First-principles data

formula  system  method  remark  molar enthalpy of reaction at 298 K [kJ/mol]
gas-phase reaction Al(CH3CH(CH2)CH3)2(dmap) → Al(dmap) + CH3CH(CH3)CH2CH2CH(CH3)CH3  dmap: 1-dimethylamino-2-propoxide  ωB97M-V//PBE0-D3(BJ)  not checked against measurements  143.7